Simulation summary

Within r2SCAN, interstitial O in a non-crystalline In-Ga-Zn mixed oxide (In:Ga:Zn = 2:1:2 by moles of metal) (at a site where it rests at charge 0 as a peroxide ion, with O bonded to Zn at 2.10 Å, In at 2.20 Å, In at 2.21 Å, and O bonded to In at 2.28 Å, In at 2.41 Å, In at 2.51 Å) (remark: a learned potential made the glass; not checked against measurements, and a related check on crystals missed; a single hole may be bound too weakly; one site in one model) is found to have an effective electron correlation energy (U) of -0.22 eV.

A surface O atom (bonded to Hf, and to Mo of the adsorbate; accepting an H bond from O; 0.1 Å above the adsorbate-free surface's top heavy atom) beside the adsorbed product of the step O-H* + MoO2Cl2 → O-MoO2Cl* + HCl on monoclinic HfO2(-111) hydroxylated to 2.3 bridged and 2.3 terminal OH groups/nm² (coverage 0.76 per nm²) was studied in r²SCAN on r²SCAN+rVV10 geometries (remark: the product may have lower forms), where its Bader charge on O in the ground state equals -1.03 e and its Bader charge of O with the core hole (hole charge included) equals -0.67 e.

dissociative electron attachment to gas-phase ZnH(OH) producing ZnH⁻ and OH was studied in B2GP-PLYP-D3(BJ)//ωB97X-D3(BJ) (remark: not checked against measurements), where its thermochemical onset at 0 K equals 3.63 eV.

Within transition-state theory on RPBE with r²SCAN+rVV10's prefactor, one adsorbed Ru atom on an Mo(211) substrate (remark: the same calculation in r2SCAN+rVV10 missed its lab check on barriers) is found to have a single-path hopping rate in the most favorable direction at 25 °C of 670 s⁻¹, a single-path hopping rate in the most favorable direction at 100 °C of 57000 s⁻¹, a single-path hopping rate in the most favorable direction at 250 °C of 9e+06 s⁻¹ and a single-path hopping rate in the most favorable direction at 400 °C of 1.5e+08 s⁻¹.